Simulation summary

Q: What does HISS give for a Si dangling bond (backed by three Si, a centre of the Pb family) near the interface of SiO$_2$ layer on Si(001) (0.9 Å into the Si from interface 1, total charge 0, reaction: Si-H + HF → Si-F + H2) (remark: one path at one site in one model; not checked against measurements)?
A: The ΔE$_{IS}$ relative to a lone neutral passivated DB and HF gas is 0.10 eV, the transition-state energy relative to the isolated neutral passivated site and gas-phase HF is 1.74 eV, the E$_{final}$ − [E(isolated neutral passivated site) + E(HF, gas)] is -0.68 eV and the reaction energy referenced to isolated reactants, with the products fully separated is -0.80 eV.

Task: estimate the r²SCAN+rVV10 result for a Si3≡Si• dangling bond near the Al$_2$O$_3$/Si(001) interface (0.5 Å into the Si from interface 2, the lower (001) face of Si against Al2O3, total charge 0, reaction: Si-H + HF → Si-F + H2) (remark: one path at one site in one model; not checked against measurements).
Answer: ΔE$_{IS}$ relative to a lone neutral passivated DB and HF gas -0.37 eV, transition-state energy relative to the isolated neutral passivated site and gas-phase HF 0.93 eV, E$_{final}$ − [E(isolated neutral passivated site) + E(HF, gas)] -0.88 eV and reaction energy referenced to isolated reactants, with the products fully separated -1.11 eV